Calculated properties

When a sheet of HfSnSe2S2 is calculated with PET-MAD-S 1.6+D3(BJ) (machine-learned potential), the enthalpy of mixing from the two-dimensional end members HfSnS4 and HfSnSe4 of the same structure type is 1.387 meV atom⁻¹.